Calculated properties

1. ZrO2 [P42/nmc], cleavage on the (100) plane, tetragonal structure, cut between atomic planes 1.80 Å apart, with Zr and O outermost on both sides: r²SCAN (remark: on a k-mesh that may miss the band edges) theoretical bandgap at a rigid opening displacement of 0.15 Å 4.41 eV, theoretical bandgap at a rigid opening displacement of 0.3 Å 4.19 eV, theoretical bandgap at a rigid opening displacement of 0.45 Å 4.00 eV, theoretical bandgap at a rigid opening displacement of 0.49 Å 3.96 eV, theoretical bandgap at a rigid opening displacement of 0.6 Å 3.84 eV, theoretical bandgap at a rigid opening displacement of 0.8 Å 3.68 eV